{"formula": "HgMg3Se4", "sg": "No. 31", "xc": "r²SCAN and r²SCAN+rVV10", "remark": "signs depend on the cell's orientation", "linear EO (Pockels) coefficient r33 [pm/V]": -3.59, "linear EO (Pockels) coefficient r13 [pm/V]": 2.21, "linear EO (Pockels) coefficient r51 [pm/V]": 1.86, "linear EO (Pockels) coefficient r23 [pm/V]": 1.74, "linear EO (Pockels) coefficient r42 [pm/V]": 1.60}
{"formula": "AsCaMg2Sb", "sg": "No. 156", "xc": "DFT-HSE06", "clamped-ion dielectric permittivity ε(∞)": 8.40, "optical index n": 2.90, "optical anisotropy Δn": 0.066, "below-bandgap Fresnel reflectance": 0.237, "electronic polarizability volume [Å³ per formula unit]": 21.7}